| Compound | Method | Total-energy difference E − E_P-4m2 [meV per atom] |
|---|---|---|
| M-YTaO4 | SevenNet-l3i5 (machine-learned potential) | -244.1 |